Compound, Case, Functional, Remark, Binding energy (positive if bound) relative to a free Br atom (charge 0 before and after) [eV], Binding energy (positive if bound) relative to a free Br atom (Fermi level at mid-gap of GaN) [eV]
"Ga dangling bond with N_3 back-bonding and an added Br, near the Si3N4/GaN interface on the polar faces", "0.6 Å into the GaN from interface 1, the Ga face, (0001), of GaN against Si3N4", HSE06, "one site in one model; the site was built around H, so may be tight; a lower structure may be missing; the passivant also bonds to other atoms; not checked against measurements", 2.04, 1.00